Simulation summary

## A7 P, -3% biaxial strain in the (0001) plane
rev-vdW-DF2 results
near-Fermi-level density of states (DOS, window half-width ≈ 0.2 eV): 0.190 states/eV per atom
mean Fermi velocity ⟨v$_F$⟩: 7.524 10⁵ m/s
strain energy: 17.40 meV atom⁻¹
direction-averaged in-plane stress σ$_{ip}$ (positive for tension): -5.895 GPa

## Ni$_3$Cd (Pmm2, No. 25), on the lattice of Ni3Ag
DFT-PBEsol results
net spin moment: 0.19 Bohr magnetons per atom

## Sc$_2$SbTe (R-3m, No. 166)
DFT-r2SCAN results
ΔH$_f$: -1.24 eV/atom

## PdHF$_6$ (C2/m, No. 12), +1.5% biaxial strain in the (001) plane
r2SCAN+D3(BJ) results
remark: doubtful: the average over energy may be far from the value at the Fermi level itself, and can even change the other way
near-Fermi-level density of states (DOS, window half-width ≈ 0.2 eV): 0.663 states/eV per atom

## SrPb$_2$Te$_3$ (P-3m1, No. 164)
PET-OMat-S (machine-learned potential) results
V/N: 36.5 Å^3/atom

## C22H14N2 (P21/c), at 2 GPa
DFT (LDA) results
effective mass of electrons: 1.30 m_e

## Ge$_6$Se$_5$Te (C2/m, No. 12)
MACE-MPA-0 (machine-learned potential) results
Hill shear modulus: 23.62 GPa
VRH-averaged elastic modulus E: 57.36 GPa
ν$_{VRH}$: 0.214
longitudinal sound velocity v$_l$ (polycrystalline): 3.413 km/s
shear sound speed (polycrystalline): 2.058 km/s
θ$_D$^el: 235.6 K

## Cd3Hg2Se3Te2 (R3m), at 4 GPa
DFT-PBEsol results
near-Fermi-level density of states (DOS, window half-width ≈ 0.2 eV): 0.368 states/eV per atom

## CdBe$_2$HgS$_4$ (I-42m, No. 121)
PET-OMat-S (machine-learned potential) results
C$_{44}$: 40.32 GPa
ν$_{VRH}$: 0.298
longitudinal sound velocity v$_l$ (polycrystalline): 4.799 km/s
shear sound speed (polycrystalline): 2.575 km/s
θ$_D$^el: 316.7 K

## Si5GeSn4 (R3m)
DFT-HSE06 results
remark: doubtful
calculated band gap: 0.30 eV

## SnSi$_3$O$_6$ (R-3, No. 148)
r2SCAN+rVV10 results
ΔH$_f$: -1.87 eV/atom

## V$_8$CrMo$_3$ (C2/m, No. 12)
MACE-MPA-0 (machine-learned potential) results
ΔH$_f$: -0.05 eV/atom

## C$_5$H$_{13}$Cl$_3$N$_2$Zn (P2$_1$, No. 4), at 8 GPa
HSE06+D3 results
calculated smallest valence-to-conduction band gap at the same k-point: 7.173 eV

## CdGeN2 (I-42d)
MACE-MPA-0 (machine-learned potential) results
Hill shear modulus: 63.16 GPa
VRH-averaged elastic modulus E: 165.4 GPa
C$_{11}$: 209.6 GPa
C$_{12}$: 119.9 GPa
C$_{13}$: 120.6 GPa
C$_{33}$: 171.3 GPa

## Zr$_3$AlTe (Cmcm, No. 63)
DFT-HSE06 results
ΔH$_f$: -0.48 eV/atom

## NaLiScSbS$_4$ (P2/m, No. 10)
revPBE0 results
calculated band gap: 2.82 eV

## BaFeCoP2 (C2)
DFT-r2SCAN results
density ρ: 5.912 g/cm^3
average nearest-neighbour interatomic distance: 2.403 Å
unit cell dimension a: 5.300 Å
cell length b: 15.88 Å
cell parameter along the c axis: 6.824 Å
β angle of the conventional unit cell: 112.8 degrees

## ε-Bi$_2$O$_3$, -3.6% biaxial strain in the (001) plane
DFT-HSE06 results
calculated band gap: 2.96 eV
experiment: unstrained Bi2O3 (α, P21/c): band gap 2.84 eV (powder)

## MnFe5CoGe (Cm)
DFT-HSE06 results
remark: doubtful: it includes the strain energy of another functional's geometry
total energy with respect to the Pm-ordered phase: 46.60 meV atom⁻¹

## Sn2TiO4 (P42/mbc), -1.5% uniaxial strain along [110]
DFT-r2SCAN results
effective mass of electrons: 1.42 m_e

## Ta$_3$W$_2$ (I4/mmm, No. 139)
BLYP results
near-Fermi-level density of states (DOS, window half-width ≈ 0.2 eV): 0.934 states/eV per atom

## Ir$_3$Au (I4/mmm, No. 139), on the lattice of Ir3Rh
DFT (LDA) results
remark: doubtful
mean Fermi velocity ⟨v$_F$⟩: 4.152 10⁵ m/s

## ZrTe (P-6m2), +2.4% uniaxial strain along [11-20], other dimensions held
DFT-PBEsol results
near-Fermi-level density of states (DOS, window half-width ≈ 0.2 eV): 0.163 states/eV per atom
mean Fermi velocity ⟨v$_F$⟩: 2.877 10⁵ m/s
strain energy: 5.551 meV atom⁻¹
uniaxial stress (+ tensile, − compressive): 3.164 GPa

## NaTaF6 (P42/mcm), +4.5% shear strain between [001] and [110]
DFT-HSE06 results
average nearest-neighbour interatomic distance: 1.961 Å
smallest first-neighbour distance of sodium: 2.357 Å
longest Na bond length in the first coordination shell: 2.375 Å